Computed values

amorphous-phase InGaZnO₄, O atom (bonded to 1 In, 1 Ga and 1 Zn; 3.90 Å from the defect) at interstitial H (charge +1; as a hydroxyl; nearest metals Ga at 2.3 Å, In at 2.7 Å, In at 2.8 Å, Ga at 2.8 Å and In at 3.0 Å) | DFT (r2SCAN) (remark: such values missed their lab check; a learned potential made the glass) | C_Q (e²qQ/h) of ¹⁷O 4.53 MHz | quadrupolar asymmetry 0.21
α-cristobalite SiO2(101) with 4.9 single silanols per nm², C atom (in C12H15Hf; bonded to 3 C and Hf; one of 2 alike) of the adsorbed product of the step O-Hf(MeCp)2(OMe)* → O-HfH(MeCp)2* + H2C=O (earlier: Hf(MeCp)2Me(OMe) binds at O-H and loses Me as CH4), coverage 0.61 per nm² | PBEsol ΔSCF on r2SCAN+rVV10 geometries (remark: not checked against measurements; the product may have lower forms) | core-level C 1s binding-energy shift (relative to C bonded to 3 C and Hf in gaseous Hf(MeCp)2Me(OMe)) 0.53 eV